First-principles data

HSE12s predicts that NbLu2LiO6 in #146 (lattice fixed to that of LiLa2NbO6) has a computed E_g of 5.09 eV. PET-MAD-S 1.6 (machine-learned potential) gives GaCuGe in #129 a bulk modulus B_0 of 88 GPa. optB88-vdW gives Cu4SnIn in #216 (lattice fixed to that of InNbCu4) a density of states within about 0.2 eV of the Fermi energy of 0.225 states/eV per atom. HSE12s predicts that WHf in #129 has a computed E_g of 0.00 eV.